Q: What does r²SCAN give for an O atom (bonded to 1 In, 1 Ga and 1 Zn; to 2 In, 1 Ga and 1 Zn without the defect; 3.49 Å from the defect) at interstitial H (charge +1; as a hydroxyl; nearest metals Zn at 2.3 Å, Zn at 2.3 Å, In at 2.6 Å, Ga at 2.8 Å and In at 3.0 Å) in amorphous oxide with a metal composition of In:Ga:Zn = 2:1:1 (remark: such values missed their lab check; a learned potential made the glass; the sign means little, as η is near 1)?
A: The ¹⁷O quadrupole coupling C_Q (eQV_zz/h) is -3.98 MHz and the EFG tensor asymmetry is 0.99.

Q: What does HSE06 on r²SCAN geometries give for an O atom (of a hydroxyl; neighbours Ga at 1.91 Å (which has 4 O), In at 2.21 Å (6 O); H at 0.974 Å; 0.97 Å from the defect) at interstitial H (charge -1; as a hydroxyl; nearest metals Ga at 2.5 Å, Ga at 2.7 Å, In at 2.7 Å, Zn at 2.7 Å and Ga at 2.8 Å) in non-crystalline InGaZnO4 (remark: such values missed their lab check; a learned potential made the glass; it may ionize in a larger cell; metals trap two of the electrons, and in HSE06 such forms are almost never as stable as charge +1; includes a lasting rearrangement of the glass; the sign means little, as η is near 1)?
A: The ¹⁷O quadrupole coupling C_Q (eQV_zz/h) is -6.08 MHz and the EFG tensor asymmetry is 0.98.

Q: What does r²SCAN with semicore states give for an O atom (bonded to 2 Ga and 1 Zn at 1.85 to 2.05 Å) in gallium zinc oxide (amorphous, 1 Ga per 2 Zn) (non-defective cell, melt-quench realization 2) (remark: such values missed their lab check; a learned potential made the glass)?
A: The ¹⁷O quadrupole coupling C_Q (eQV_zz/h) is 5.56 MHz.

Q: What does LAK on r²SCAN geometries give for an O atom (bonded to 1 In, 1 Ga and 2 Zn; 3.92 Å from the defect) at an O vacancy (charge +2; the missing O was bonded to 2 In and 1 Zn; nearest metals Zn at 2.1 Å, In at 2.4 Å, In at 2.4 Å, Zn at 3.0 Å and In at 3.3 Å) in amorphous In-Ga-Zn oxide (In:Ga:Zn = 5:1:6) (remark: such values missed their lab check; a learned potential made the glass; includes a lasting rearrangement of the glass; the sign means little, as η is near 1)?
A: The ¹⁷O quadrupole coupling C_Q (eQV_zz/h) is -1.66 MHz.

Q: What does r²SCAN give for an O atom (bonded to 4 In; 2.85 Å from the defect) at an O vacancy (charge 0; the missing O was bonded to 3 In; nearest metals In at 1.7 Å, In at 1.8 Å, In at 2.2 Å, In at 3.2 Å and Ga at 3.6 Å) in amorphous oxide with a metal composition of In:Ga:Zn = 3:1:1 (remark: such values missed their lab check; a learned potential made the glass)?
A: The ¹⁷O quadrupole coupling C_Q (eQV_zz/h) is 1.86 MHz and the EFG tensor asymmetry is 0.52.

Q: What does r²SCAN give for an O atom (bonded to 2 Ga and 1 Zn; 3.22 Å from the defect) at interstitial H (charge -1; as a hydroxyl; nearest metals Ga at 2.3 Å, Ga at 2.4 Å, Ga at 2.4 Å, Ga at 2.9 Å and Ga at 3.0 Å) in gallium zinc oxide (amorphous, 5 Ga per 1 Zn) (remark: such values missed their lab check; a learned potential made the glass; metals trap two of the electrons, and in HSE06 such forms are almost never as stable as charge +1)?
A: The ¹⁷O quadrupole coupling C_Q (eQV_zz/h) is 5.29 MHz and the EFG tensor asymmetry is 0.43.

Q: What does r²SCAN with semicore states give for an O atom (bonded to 1 Ga and 3 Zn at 1.86 to 2.47 Å) in amorphous oxide with a metal composition of In:Ga:Zn = 1:3:6 (non-defective cell, melt-quench realization 4) (remark: such values missed their lab check; a learned potential made the glass)?
A: The ¹⁷O quadrupole coupling C_Q (eQV_zz/h) is 2.88 MHz.

Q: What does LAK on r²SCAN geometries give for an O atom (bonded to 1 In and 3 Zn; 3.14 Å from the defect) at interstitial H (charge +1; as a hydroxyl; nearest metals Zn at 2.3 Å, In at 2.6 Å, In at 2.8 Å, In at 2.9 Å and Zn at 3.2 Å) in amorphous In-Zn oxide (In:Zn = 1:2) (remark: such values missed their lab check; a learned potential made the glass)?
A: The ¹⁷O quadrupole coupling C_Q (eQV_zz/h) is 2.32 MHz.